DFT results

compound	symmetry	system	theory	remark	result	measured
SiGe₃O₈	C2	-	DFT (r2SCAN)	-	calculated maximum bandgap in the neighbourhood of the Fermi energy 4.181 eV; calculated E_LUMO − E_HOMO 4.181 eV	-
SrCdF4	R-3m	-	MACE-MPA-0 (machine-learned potential)	-	volume per atom 15 Å³ per atom	-
rock-salt LiBr	Fm-3m	(001) surface, 16.5 Å film	DFT (PBE)	-	electron affinity 1.8 eV	-
AlInSb₂ (112̄0) surface	P3m1	6.7 Å film	DFT (r2SCAN)	-	surface energy γ 0.5 J/m²	-
NiPtSi₂ (100) surface	Pmn2₁	3.5 Å film	DFT (PBE)	-	near-Fermi-level density of states (DOS, window half-width ≈ 0.2 eV) 0.609 states/eV per atom	-
CaMgF4	Cmmm	(010) surface, 10.7 Å film	LAK	doubtful: it includes the strain energy of another functional's geometry	surface energy γ 0.7 J/m²	-
BiLiSeTe (100) surface	Pmn2₁	6.7 Å film	optB88-vdW	doubtful: it includes the strain energy of another functional's geometry	surface energy γ 0.5 J/m²	-
Zn₃CdO₄	R3m	-	DFT (PBE)	-	unit-cell parameter a 3.334 Å; cell length c 33.33 Å	-
SnSi3	P-4m2	-	DFT (PBE)	-	near-Fermi-level density of states (DOS, window half-width ≈ 0.4 eV) 0.367 states/eV per atom	-
rhombohedral Bi	R-3m	(10-11) surface, 11.3 Å film	BLYP	doubtful: it includes the strain energy of another functional's geometry	surface energy γ 0.1 J/m²	Bi (phase not stated): mean surface energy = 0.5 J/m² (513 K)
tin carbide	I4̄m2	Ga_{Sn} center, under -1.5% of biaxial strain in the (001) plane, 1 in 16	DFT (PBEsol)	-	unit-cell parameter a 3.502 Å; cell length c 5.079 Å; per-atom volume change ΔV/V0 -0.895 %	-
SnPbGe2	P-4m2	P substituting for Ge, 12.5% P	AM05	-	near-Fermi-level density of states (DOS, window half-width ≈ 0.4 eV) 0.187 states/eV per atom	-
niobium metal	-	Bᵢ⁰ center, 32-atom cell, from the pure elements	DFT (PBE)	-	formation enthalpy 0.1 eV	-
MoTaSe₄	Cm	two-dimensional structure, 3 layers	r2SCAN+rVV10	-	WF 5.7 eV	-
Ga₂CaSb₂ (112̄0) surface	R3̄m	8.7 Å film	DFT (PBE)	-	surface energy γ 0.5 J/m²	-
LiAlS2	P3m1	(11-20) surface, 9.4 Å film	DFT (PBEsol)	-	E_vac − E_VBM 6.0 eV	-
lanthanum tritelluride	-	Sb_{Te} center (4-fold site) in a sheet, 1 in 24	DFT (LDA)	doubtful: it includes the strain energy of another functional's geometry	ΔE_sub 0.2 eV	-
CoNiSi4	P4/mmm	neutral Ni vacancy, under -2% of biaxial strain in the (001) plane, 24-atom cell, from the pure elements	DFT (PBEsol)	-	formation enthalpy 2.7 eV	-
Al₂GaIn₂N₅	Imm2	-	DFT (PBEsol)	-	enthalpy of formation -0.7 eV per atom	-
CdCaF₄	P4/mmm	Y_{Cd} center, 1 in 4	DFT (PBE)	-	ΔE_sub -5.4 eV	-
TiSrLiH₆	F4̄3m	Va_{Sr}⁰ center, 36-atom cell, from the pure elements	PET-OMat-S+D3(BJ) (machine-learned potential)	-	formation enthalpy 1.8 eV	-
Ti₂ZrHfO₈	P2	-	DFT (PBEsol)	-	average ε∞ 5.357; n∞ (orientational average) 2.314	-
Ca₂SrF₆	P3̄m1	-	HSE06@PBE	-	calculated band-gap energy 9.3 eV	-
GeSi₅N₈	Pm	Si_{N}⁰ center (site 8 of 8), 28-atom cell, from the pure elements	PET-OMat-S (machine-learned potential)	-	formation enthalpy 8.2 eV	-
NbTa₂HfC₄	C2/m	Hf_{Ta}⁰ center, 32-atom cell	DFT (r2SCAN)	-	near-Fermi-level density of states (DOS, window half-width ≈ 0.4 eV) 0.281 states/eV per atom	-
CrB-type strontium monosilicide	-	-	r2SCAN+rVV10	-	near-Fermi-level density of states (DOS, window half-width ≈ 0.2 eV) 0.320 states/eV per atom	-
WMoInCsO₈	P3m1	Csᵢ⁰ center, 36-atom cell	r2SCAN+rVV10	-	cell spin magnetic moment 1 μB; maximum local spin moment 0.131 μB	-
NaFeF3	Cmcm	neutral Li interstitial, 30-atom cell	DFT (PBE)	-	cell spin magnetic moment 23 μB; maximum local spin moment 3.284 μB	-
w-boron nitride (112̄0) surface	P6₃mc	3.8 Å film	DFT (PBE)	-	electron affinity 4.0 eV	BN (cubic, F-43m): electron affinity = -0.3 eV
Mo₃S₄Se₂	-	two-dimensional structure	HSE06@PBE	-	calculated maximum bandgap in the neighbourhood of the Fermi energy 2.246 eV; calculated E_LUMO − E_HOMO 2.246 eV	-
1T-titanium ditelluride	P3̄m1	-	LDA (VWN)	-	near-Fermi-level density of states (DOS, window half-width ≈ 0.2 eV) 0.487 states/eV per atom; avg. Fermi velocity vF 4.494 10⁵ m/s	-
InGaTe2	-	sheet	LDA (VWN)	-	calculated maximum bandgap in the neighbourhood of the Fermi energy 1.193 eV; calculated E_LUMO − E_HOMO 1.193 eV	-